DFT results

When Pb8Ti7WO24 (space group Pm-3m) is calculated with HSE06, the calculated density is 8.72 g/cm³ and the energy relative to competing phases is 89 meV per atom. When LiCu3TiTe4 (space group P-43m) is calculated with r²SCAN, the modulus of elasticity in shear is 17 GPa and the Young's modulus is 45 GPa.